Simulation summary

Compound & Space group & System & Theory & Remark & Electron band mass [m_e] \\
\hline
Hf2NbTiO8 & I-42m & - & r²SCAN & - & 2.35 \\
Tl3AsSe3 & R3m & -2% biaxial strain in the (10-10) plane & WC & - & 0.19 \\
GaAlSb2 & #216 & - & optB88-vdW & - & 0.04 \\
HfZrTi2S8 & #10 & - & r2SCAN+D3(BJ) & doubtful & 0.82 \\
W2Se3Te & P3m1 & at 8 GPa & LDA & - & 0.38 \\
MoCrS4 & P-6m2 & -1.2% biaxial strain in the (0001) plane & PBE+D3(BJ) & - & 1.27 \\
Bi3SbSeTe5 & #6 & -2.4% [100] uniaxial strain & PBE+D3(BJ) & doubtful: the gap is so narrow that the bands may be inverted & 0.14 \\
Na6O2BrI & #123 & ε_biax = -0.5% in the (100) plane & PBE+D4 & - & 0.29 \\